Q: What does CHGNet 0.3.0 (machine-learned potential) give for cubic BaTiO3 in Pm-3m, cubic (+2.4% biaxial (110) strain at constant perpendicular cell length)?
A: The strain energy per atom is 17.22 meV atom⁻¹ and the average in-plane stress (σ_xx + σ_yy)/2 (tensile > 0) is 8.287 GPa.

Q: What does PET-OMAD-S (machine-learned potential) give for ZrVSi in P4/nmm, tetragonal (strained +1.5% in shear between [001] and [100])?
A: The strain energy per atom is 0.968 meV atom⁻¹ and the shear stress τ is 1.327 GPa.

Task: estimate the MACE-MPA-0 (machine-learned potential) result for alpha-FeSO4 in Cmcm (+2.4% uniaxial strain along [100]).
Answer: strain energy per atom 2.020 meV atom⁻¹ and tension-positive uniaxial stress 2.279 GPa

Q: What does DFT (PBEsol) give for HfZr2TiO8 in I-4, tetragonal (+2% equibiaxial strain in (001))?
A: The strain energy per atom is 13.27 meV atom⁻¹ and the average in-plane stress (σ_xx + σ_yy)/2 (tensile > 0) is 9.750 GPa.